{"formula": "Ge2HfO16Si2Sn3", "sg": "No. 25", "xc": "MACE-MPA-0 (machine-learned potential)", "GH [GPa]": 113.2, "Young's modulus E in the Hill approximation [GPa]": 287.6, "ω_max(Γ) of the simulation cell [cm^-1]": 799.6, "mixing energy relative to Sn2SiGeO8 and Hf2SiGeO8 in the Immm structure [meV/atom]": 1.888, "ν (Hill average)": 0.270, "speed of sound (longitudinal, polycrystalline) [km/s]": 7.472}
{"formula": "LiFe6Si4 (lithium iron silicide)", "sg": "No. 166", "xc": "PET-OMat-S (machine-learned potential)", "GH [GPa]": 73.21, "Young's modulus E in the Hill approximation [GPa]": 193.7, "elastic constant C11 [GPa]": 309.3, "elastic constant C12 [GPa]": 159.7, "elastic constant C13 [GPa]": 93.76, "elastic constant C33 [GPa]": 331.4}
{"formula": "CsRbCu2O4 (cesium rubidium copper oxide)", "sg": "No. 38", "xc": "GGA-PBEsol", "GH [GPa]": 13.13, "Young's modulus E in the Hill approximation [GPa]": 34.96, "ν (Hill average)": 0.332, "speed of sound (longitudinal, polycrystalline) [km/s]": 3.546, "polycrystalline transverse sound velocity [km/s]": 1.780, "Debye characteristic temperature from elastic data [K]": 217.1}
{"formula": "InGaAlAs3 (indium gallium aluminum arsenide)", "sg": "No. 44", "xc": "GGA-PBE", "GH [GPa]": 34.05, "Young's modulus E in the Hill approximation [GPa]": 85.75}
{"formula": "SeTe2Zn3", "sg": "No. 156", "xc": "Stillinger-Weber (force field)", "GH [GPa]": 28.29, "Young's modulus E in the Hill approximation [GPa]": 74.73, "elastic constant C11 [GPa]": 114.6, "elastic constant C12 [GPa]": 54.25, "elastic constant C13 [GPa]": 45.35, "elastic constant C33 [GPa]": 107.5}
{"formula": "AlB2Ga3P6", "sg": "No. 6", "xc": "SevenNet-0+D3(BJ) (machine-learned potential)", "GH [GPa]": 34.24, "Young's modulus E in the Hill approximation [GPa]": 91.63, "ω_max(Γ) of the simulation cell [cm^-1]": 575.0, "mixing energy relative to Ga2BP3 and Al2BP3 in the Pm structure [meV/atom]": 3.681, "ν (Hill average)": 0.338, "Vickers hardness predicted by an empirical model [GPa]": 5.170}
{"formula": "GaH3 (gallium hydride)", "sg": "No. 227", "xc": "PET-OMat-S (machine-learned potential)", "GH [GPa]": 26.37, "Young's modulus E in the Hill approximation [GPa]": 61.35, "elastic constant C11 [GPa]": 58.46, "elastic constant C12 [GPa]": 16.29, "elastic constant C44 [GPa]": 30.63}
{"formula": "BaFO2Sc", "sg": "No. 123", "xc": "r2SCAN+rVV10", "GH [GPa]": 82.23, "Young's modulus E in the Hill approximation [GPa]": 204.7, "elastic constant C11 [GPa]": 263.3, "elastic constant C12 [GPa]": 89.99, "elastic constant C13 [GPa]": 59.25, "elastic constant C33 [GPa]": 259.6}
{"formula": "Li4Ca4SbPAs2", "sg": "Fmm2", "xc": "PET-OMAD-S (machine-learned potential)", "GH [GPa]": 26.80, "Young's modulus E in the Hill approximation [GPa]": 66.15, "ω_max(Γ) of the simulation cell [cm^-1]": 466.9, "ν (Hill average)": 0.234, "speed of sound (longitudinal, polycrystalline) [km/s]": 4.935, "polycrystalline transverse sound velocity [km/s]": 2.908}
{"formula": "K4AgAuAs2 (potassium silver gold arsenide)", "sg": "No. 12", "xc": "PET-MAD-S 1.6 (machine-learned potential)", "GH [GPa]": 10.65, "Young's modulus E in the Hill approximation [GPa]": 27.78, "ω_max(Γ) of the simulation cell [cm^-1]": 215.7}
{"formula": "Ru-Rh-Co compound Ru2Rh3Co3", "sg": "No. 156", "xc": "PET-OMat-S (machine-learned potential)", "GH [GPa]": 117.8, "Young's modulus E in the Hill approximation [GPa]": 292.6, "elastic constant C11 [GPa]": 368.8, "elastic constant C12 [GPa]": 116.2, "elastic constant C13 [GPa]": 85.97, "elastic constant C33 [GPa]": 381.7}
{"formula": "Cd2S3Se2Zn3", "sg": "No. 160", "xc": "MACE-MPA-0+D3(BJ) (machine-learned potential)", "GH [GPa]": 20.70, "Young's modulus E in the Hill approximation [GPa]": 55.93, "elastic constant C11 [GPa]": 90.90, "elastic constant C12 [GPa]": 50.68, "elastic constant C13 [GPa]": 41.47, "elastic constant C33 [GPa]": 115.5}
{"formula": "AsNi2P", "sg": "No. 187", "xc": "PET-OMat-S (machine-learned potential)", "GH [GPa]": 48.26, "Young's modulus E in the Hill approximation [GPa]": 130.8, "elastic constant C11 [GPa]": 208.8, "elastic constant C12 [GPa]": 134.2, "elastic constant C13 [GPa]": 107.8, "elastic constant C33 [GPa]": 231.5}
{"formula": "defect stannite HgIn2Te4", "xc": "WC", "GH [GPa]": 15.40, "Young's modulus E in the Hill approximation [GPa]": 39.95, "elastic constant C11 [GPa]": 45.05, "elastic constant C12 [GPa]": 28.01, "elastic constant C13 [GPa]": 25.46, "elastic constant C33 [GPa]": 46.97, "lab value": "C11 = 43.1 GPa (defect stannite, single crystal, 77 K or room temperature, ultrasonic pulse superposition), C12 = 25.4 GPa (defect stannite, single crystal, ultrasonic pulse superposition), C13 = 21.8 GPa (defect stannite, single crystal, 77 K or room temperature, ultrasonic pulse superposition), C33 = 44.7 GPa (defect stannite, single crystal, ultrasonic pulse superposition)"}
{"formula": "Cd2Mg3S3Se3Zn", "sg": "No. 8", "xc": "PET-MAD-S 1.6 (machine-learned potential)", "GH [GPa]": 20.09, "Young's modulus E in the Hill approximation [GPa]": 53.73, "ω_max(Γ) of the simulation cell [cm^-1]": 342.1, "mixing energy relative to MgZnSSe and MgCdSSe in the R3m structure [meV/atom]": -4.819, "ν (Hill average)": 0.337, "speed of sound (longitudinal, polycrystalline) [km/s]": 4.571}
{"formula": "Cd4Hg2SeSTe4", "sg": "C2", "xc": "Stillinger-Weber (force field)", "GH [GPa]": 20.59, "Young's modulus E in the Hill approximation [GPa]": 53.88, "ω_max(Γ) of the simulation cell [cm^-1]": 327.6, "mixing energy relative to Cd2HgSTe2 and Cd2HgSeTe2 in the Imm2 structure [meV/atom]": -0.527, "ν (Hill average)": 0.308, "speed of sound (longitudinal, polycrystalline) [km/s]": 3.378}
{"formula": "Ge2NbSi2Ti3", "sg": "No. 47", "xc": "PET-OMat-S (machine-learned potential)", "GH [GPa]": 40.72, "Young's modulus E in the Hill approximation [GPa]": 110.3, "ν (Hill average)": 0.355}
{"formula": "CdMg3SeTe3", "sg": "No. 25", "xc": "DFT-LDA", "GH [GPa]": 13.34, "Young's modulus E in the Hill approximation [GPa]": 36.32, "ν (Hill average)": 0.361, "speed of sound (longitudinal, polycrystalline) [km/s]": 3.783, "polycrystalline transverse sound velocity [km/s]": 1.762, "Debye characteristic temperature from elastic data [K]": 187.5}
{"formula": "KLaTi2O6 (potassium lanthanum titanium oxide)", "sg": "No. 225", "xc": "SevenNet-l3i5 (machine-learned potential)", "GH [GPa]": 96.60, "Young's modulus E in the Hill approximation [GPa]": 244.0, "elastic constant C11 [GPa]": 306.0, "elastic constant C12 [GPa]": 104.1, "elastic constant C44 [GPa]": 93.82, "ν (Hill average)": 0.263}
{"formula": "C2NbSi", "sg": "No. 156", "xc": "PET-OMat-S (machine-learned potential)", "GH [GPa]": 46.42, "Young's modulus E in the Hill approximation [GPa]": 128.7, "elastic constant C11 [GPa]": 319.0, "elastic constant C12 [GPa]": 106.2, "elastic constant C13 [GPa]": 118.8, "elastic constant C33 [GPa]": 390.1}
{"formula": "Cd2HgS2Te", "sg": "No. 156", "xc": "Stillinger-Weber (force field)", "GH [GPa]": 26.06, "Young's modulus E in the Hill approximation [GPa]": 67.19, "elastic constant C11 [GPa]": 85.50, "elastic constant C12 [GPa]": 32.85, "elastic constant C13 [GPa]": 35.49, "elastic constant C33 [GPa]": 101.0}
{"formula": "Mg2O8SiSnZn2", "sg": "No. 44", "xc": "rigid-ion Morse (force field)", "GH [GPa]": 52.41, "Young's modulus E in the Hill approximation [GPa]": 140.9, "ω_max(Γ) of the simulation cell [cm^-1]": 905.6, "mixing energy relative to MgZnSiO4 and MgZnSnO4 in the Imma structure [meV/atom]": 28.93, "ν (Hill average)": 0.344, "speed of sound (longitudinal, polycrystalline) [km/s]": 6.591}
{"formula": "GeMgO3", "sg": "No. 155", "xc": "SevenNet-0 (machine-learned potential)", "GH [GPa]": 86.24, "Young's modulus E in the Hill approximation [GPa]": 220.7, "elastic constant C11 [GPa]": 291.1, "elastic constant C12 [GPa]": 130.5, "elastic constant C13 [GPa]": 90.80, "elastic constant C33 [GPa]": 296.4}
{"formula": "Sc2B2S5O", "sg": "C2", "xc": "MACE-MPA-0 (machine-learned potential)", "GH [GPa]": 27.65, "Young's modulus E in the Hill approximation [GPa]": 73.08, "ω_max(Γ) of the simulation cell [cm^-1]": 1076, "mixing energy relative to ScBO3 and ScBS3 in the R-3c structure [meV/atom]": 53.73, "ν (Hill average)": 0.322, "speed of sound (longitudinal, polycrystalline) [km/s]": 6.151}
{"formula": "Ge4Se3Te", "sg": "No. 160", "xc": "MACE-MPA-0 (machine-learned potential)", "GH [GPa]": 14.85, "Young's modulus E in the Hill approximation [GPa]": 38.92, "elastic constant C11 [GPa]": 70.87, "elastic constant C12 [GPa]": 22.97, "elastic constant C13 [GPa]": 25.26, "elastic constant C33 [GPa]": 35.98}
{"formula": "HgS2Te2Zn3", "sg": "No. 8", "xc": "MACE-MPA-0+D3(BJ) (machine-learned potential)", "GH [GPa]": 15.16, "Young's modulus E in the Hill approximation [GPa]": 41.23, "ν (Hill average)": 0.360}
{"formula": "AsGaIn3N3", "sg": "No. 8", "xc": "GFN1-xTB (tight binding)", "GH [GPa]": 14.36, "Young's modulus E in the Hill approximation [GPa]": 40.15, "ω_max(Γ) of the simulation cell [cm^-1]": 429.7, "mixing energy relative to In4N3As and Ga4N3As in the Cm structure [meV/atom]": -62.99, "ν (Hill average)": 0.398, "Vickers hardness predicted by an empirical model [GPa]": 2.169}
{"formula": "In4P3Sb", "sg": "No. 215", "xc": "GGA-PBEsol", "remark": "doubtful", "GH [GPa]": 19.57, "Young's modulus E in the Hill approximation [GPa]": 52.81, "ω_max(Γ) of the simulation cell [cm^-1]": 294.9, "ν (Hill average)": 0.349, "Vickers hardness predicted by an empirical model [GPa]": 2.955, "speed of sound (longitudinal, polycrystalline) [km/s]": 4.082}
{"formula": "Hg4S3Se", "sg": "No. 25", "xc": "Stillinger-Weber (force field)", "GH [GPa]": 22.70, "Young's modulus E in the Hill approximation [GPa]": 60.88, "ω_max(Γ) of the simulation cell [cm^-1]": 345.4, "ν (Hill average)": 0.341, "speed of sound (longitudinal, polycrystalline) [km/s]": 3.461, "polycrystalline transverse sound velocity [km/s]": 1.700}
{"formula": "NbS3SeW", "sg": "No. 156", "xc": "PBE+D3(BJ)", "GH [GPa]": 36.78, "Young's modulus E in the Hill approximation [GPa]": 91.64, "elastic constant C11 [GPa]": 203.3, "elastic constant C12 [GPa]": 52.29, "elastic constant C13 [GPa]": 9.92, "elastic constant C33 [GPa]": 72.60}
{"formula": "Al2In2GaAs5 (aluminum indium gallium arsenide)", "sg": "No. 6", "xc": "PET-MAD-S 1.6+D3(BJ) (machine-learned potential)", "GH [GPa]": 33.00, "Young's modulus E in the Hill approximation [GPa]": 84.47, "ω_max(Γ) of the simulation cell [cm^-1]": 362.8, "mixing energy relative to In4GaAs5 and Al4GaAs5 in the R3m structure [meV/atom]": 7.478}
{"formula": "GaAl3B2N6", "sg": "Cm", "xc": "PET-OMAD-S (machine-learned potential)", "GH [GPa]": 91.80, "Young's modulus E in the Hill approximation [GPa]": 233.1, "ν (Hill average)": 0.270, "speed of sound (longitudinal, polycrystalline) [km/s]": 8.960, "polycrystalline transverse sound velocity [km/s]": 5.032, "Debye characteristic temperature from elastic data [K]": 779.4}